Simulation summary

Ta<sub>3</sub>O<sub>6</sub>N(20-1) surface (space group Cm, monoclinic) by r2SCAN (remark: may be polar) => γ<sub>surf</sub> 1.36 J/m^2
Ta2Co3Ga (space group P63/mmc), (10-12) surface by RPBE => ΔE<sub>ads</sub> of undissociated N<sub>2</sub> at the RPBE level -0.70 eV
ordered Hf<sub>0.75</sub>Zr<sub>0.25</sub>N (space group Pm-3m, cubic) by r2SCAN => bulk elastic modulus 278 GPa
thallium niobium oxide TlNbO<sub>3</sub> (space group R3m, rhombohedral), (11-20)-oriented surface by r2SCAN => γ<sub>surf</sub> 0.56 J/m^2
beryllium selenide BeSe (space group P4<sub>2</sub>/mnm, tetragonal) by HSE06 => calculated band gap 3.72 eV; vs expt.: BeSe (F-43m): band gap = 4.2 eV
As<sub>4</sub>O<sub>6</sub> (space group Cmcm, orthorhombic) by r2SCAN+rVV10 => formation energy per atom -1.27 eV atom⁻¹; vs expt.: As2O3 (phase not stated): formation enthalpy = -157 kcal/mol (298 K)
cesium gold fluoride Cs<sub>2</sub>AuF (space group Pnma, orthorhombic) by HSE06 => calculated direct band gap 3.49 eV
(NH<sub>4</sub>)<sub>2</sub>Cd(NH<sub>3</sub>)<sub>2</sub>(C<sub>2</sub>O<sub>4</sub>)Cl<sub>2</sub> (space group P-1, triclinic) by r2SCAN+rVV10 => bulk elastic modulus 26 GPa